Within r²SCAN+rVV10 on rescaled rev-vdW-DF2 geometries, the In_Nb defect 0.7 Å beneath the Si-terminated (10-12) surface of NbSi2 (off-site relaxation of In) (remark: the same calculation in rev-vdW-DF2 missed its lab check on pure metals) is found to have a reaction energy of In-for-Nb substitution by InH3 gas, with 3/2 H2(g) and solid Nb as by-products of -0.56 eV and a segregation energy ΔE_seg referenced to a like site 4.1 Å beneath the surface (negative values favour this site) of -2.93 eV.
Within BEEF-vdW on rescaled rev-vdW-DF2 geometries, the Cu_Pt defect 4.0 Å beneath the Si-terminated (011) surface of PtSi (unit cell with b < a < c) (remark: the same calculation in rev-vdW-DF2 missed its lab check on pure metals) is found to have a substitution energy E_sub (Cu on the Pt site, elemental solid reference states) of 1.40 eV.
Within RPBE on rescaled rev-vdW-DF2 geometries, Ru in place of one Mo atom 1.1 Å below the Si-terminated tetragonal MoSi2(112) surface (remark: the same calculation in rev-vdW-DF2 missed its lab check on pure metals) is found to have a substitution energy E_sub (Ru on the Mo site, elemental solid reference states) of -0.33 eV and a segregation energy ΔE_seg referenced to a like site 5.0 Å beneath the surface (negative values favour this site) of -0.37 eV.
substitutional O at the Al site 2.2 Å below the Al/Ir-terminated IrAl(110) surface (off-site relaxation of O) was studied in r²SCAN+rVV10 on rescaled rev-vdW-DF2 geometries (remark: the same calculation in rev-vdW-DF2 missed its lab check on pure metals; metastable, as the impurity lies over 1 eV lower away from the site), where its energy to replace one aluminum atom with oxygen, using gaseous H2O minus H2 as the source and solid aluminum as the sink equals 6.46 eV.
one O atom filling a single Si vacancy in the top atomic layer of the Si-terminated (111) facet of NiSi2 (off-site relaxation of O) was studied in BEEF-vdW on rescaled rev-vdW-DF2 geometries (remark: the same calculation in rev-vdW-DF2 missed its lab check on pure metals), where its energy to replace one silicon atom with oxygen, using gaseous H2O minus H2 as the source and solid silicon as the sink equals 1.07 eV and its segregation energy ΔE_seg referenced to a like site 4.6 Å beneath the surface (negative values favour this site) equals -0.54 eV.
Within r²SCAN+rVV10 on rescaled rev-vdW-DF2 geometries, C in place of one Al atom in the top plane of the Al/Co-terminated CoAl(110) surface (C relaxes off the site) (remark: the same calculation in rev-vdW-DF2 missed its lab check on pure metals; the slab may have a lower magnetic state; a host atom moved far off its site) is found to have a ΔE for host + CH4(g) → host with C in place of one Al + 2 H2(g) + Al(s) of 4.44 eV and a segregation energy ΔE_seg referenced to a like site 4.1 Å beneath the surface (negative values favour this site) of -1.08 eV.
Within BEEF-vdW on rescaled rev-vdW-DF2 geometries, Cl in place of one Ni atom 2.1 Å below the Al/Ni-terminated NiAl(110) surface (remark: the same calculation in rev-vdW-DF2 missed its lab check on pure metals) is found to have a substitution energy with Cl referenced to HCl(g) − ½ H2(g) and Ni to ferromagnetic bulk Ni of 3.80 eV and a segregation energy ΔE_seg referenced to a like site 4.2 Å beneath the surface (negative values favour this site) of -0.57 eV.
Within BEEF-vdW on rescaled rev-vdW-DF2 geometries, B in place of one Al atom 5.4 Å below the Al-terminated Al3Ti(110) surface (remark: the same calculation in rev-vdW-DF2 missed its lab check on pure metals) is found to have a reaction energy of B-for-Al substitution by BH3 gas, with 3/2 H2(g) and solid Al as by-products of 1.14 eV.
B substituting for Ti in amorphous TiN (averaged over the different sites) was studied in RPBE on r²SCAN geometries (remark: not checked against measurements; a learned potential made the glass), where its substitutional formation energy referenced to bulk B and bulk Ti equals 2.53 eV.
Within rev-vdW-DF2, substitutional Br at the Al site 4.9 Å below the Al/Sc-terminated Al3Sc(111) surface (remark: this method missed its lab check on pure metals) is found to have a substitution energy of Br for Al (Br referenced to gas-phase HBr minus ½ H2, Al to solid Al) of 1.53 eV.
B-substituted Mo(100) (one host atom replaced in the top layer) was studied in RPBE on rescaled rev-vdW-DF2 geometries (remark: the same calculation in rev-vdW-DF2 missed its lab check on pure metals; run without spin, though it may be magnetic), where its reaction energy of B-for-Mo substitution by BH3 gas, with 3/2 H2(g) and solid Mo as by-products equals -1.32 eV and its segregation energy ΔE_seg referenced to a like site 4.6 Å beneath the surface (negative values favour this site) equals -2.79 eV.
Within r²SCAN+rVV10 on rescaled rev-vdW-DF2 geometries, Br in place of one Rh atom 5.2 Å below the Rh(110) surface (remark: the same calculation in rev-vdW-DF2 missed its lab check on pure metals) is found to have a substitution energy of Br for Rh (Br referenced to gas-phase HBr minus ½ H2, Rh to solid Rh) of 3.27 eV.
one Ag atom filling a single Si vacancy in the top atomic layer of the Si-terminated (10-12) facet of TaSi2 was studied in RPBE on rescaled rev-vdW-DF2 geometries (remark: the same calculation in rev-vdW-DF2 missed its lab check on pure metals), where its substitution energy E_sub (Ag on the Si site, elemental solid reference states) equals 1.38 eV and its segregation energy ΔE_seg referenced to a like site 4.2 Å beneath the surface (negative values favour this site) equals -1.00 eV.
Within r²SCAN+rVV10 on rescaled rev-vdW-DF2 geometries, Al/Ru-terminated RuAl(110) with one Ru atom 4.2 Å below the surface replaced by I (remark: the same calculation in rev-vdW-DF2 missed its lab check on pure metals; the slab may have a lower magnetic state) is found to have a substitution energy of I for Ru (I referenced to gas-phase HI minus ½ H2, Ru to solid Ru) of 4.09 eV.
Within rev-vdW-DF2, substitutional Mg at the Ni site 0.3 Å below the Ni/Si-terminated NiSi(111) surface (indexed with b < a < c, Mg off-site after relaxation) (remark: this method missed its lab check on pure metals) is found to have an incorporation energy of Mg in place of Ni with respect to crystalline Mg and ferromagnetic crystalline Ni of 0.60 eV and a segregation energy ΔE_seg referenced to a like site 4.0 Å beneath the surface (negative values favour this site) of -1.84 eV.
Within BEEF-vdW on rescaled rev-vdW-DF2 geometries, F in place of one Ru atom 4.6 Å below the Ru(10-10) surface (remark: the same calculation in rev-vdW-DF2 missed its lab check on pure metals) is found to have a substitution energy of F for Ru (F referenced to gas-phase HF minus ½ H2, Ru to solid Ru) of 4.32 eV.
Within BEEF-vdW on rescaled rev-vdW-DF2 geometries, B in place of one Ni atom in the top plane of the Ni-terminated δ-Ni2Si(100) surface (axes b < a < c) (remark: the same calculation in rev-vdW-DF2 missed its lab check on pure metals; the clean slab may be magnetic) is found to have an E_f(B_Ni) vs. BH3(g) − 3/2 H2(g) and FM solid Ni of 0.08 eV.
substitutional As at the Si site 5.1 Å below the Si/Ti-terminated Ti5Si3(0001) surface was studied in BEEF-vdW on rescaled rev-vdW-DF2 geometries (remark: the same calculation in rev-vdW-DF2 missed its lab check on pure metals), where its reaction energy of As-for-Si substitution by AsH3 gas, with 3/2 H2(g) and solid Si as by-products equals -1.01 eV.
Within rev-vdW-DF2, the Br_Zr defect 4.6 Å beneath the Si-terminated (021) surface of ZrSi2 (axes c < a < b, Br relaxes off the site) (remark: this method missed its lab check on pure metals; a host atom moved far off its site) is found to have a substitution energy of Br for Zr (Br referenced to gas-phase HBr minus ½ H2, Zr to solid Zr) of 5.19 eV.
Al/Rh-terminated RhAl(110) with one Rh atom 2.3 Å below the surface replaced by P (off-site relaxation of P) was studied in BEEF-vdW on rescaled rev-vdW-DF2 geometries (remark: the same calculation in rev-vdW-DF2 missed its lab check on pure metals; metastable, as a structure with a displaced host atom lies lower), where its reaction energy of P-for-Rh substitution by PH3 gas, with 3/2 H2(g) and solid Rh as by-products equals 2.67 eV and its segregation energy ΔE_seg referenced to a like site 4.3 Å beneath the surface (negative values favour this site) equals -0.69 eV.
Mg on W's site in amorphous W2C (mean over sites) was studied in RPBE on r²SCAN geometries (remark: not checked against measurements; a learned potential made the glass), where its substitutional formation energy referenced to bulk Mg and bulk W equals 0.29 eV.
Within rev-vdW-DF2, the N_Si defect 5.4 Å beneath the Sc-terminated (010) surface of ScSi (axes c < a < b, N relaxes off the site) (remark: this method missed its lab check on pure metals) is found to have a reaction energy of N-for-Si substitution by NH3 gas, with 3/2 H2(g) and solid Si as by-products of 1.56 eV.
Within r²SCAN+rVV10 on rescaled rev-vdW-DF2 geometries, O_Si in IrSi(011) (Si termination, depth 4.5 Å) (unit cell with b < a < c) (remark: the same calculation in rev-vdW-DF2 missed its lab check on pure metals) is found to have an energy to replace one silicon atom with oxygen, using gaseous H2O minus H2 as the source and solid silicon as the sink of 5.02 eV.
Rh on Ti's site in amorphous TiSi (mean over sites) was studied in RPBE on r²SCAN geometries (remark: not checked against measurements; a learned potential made the glass), where its substitutional formation energy referenced to bulk Rh and bulk Ti equals -0.16 eV.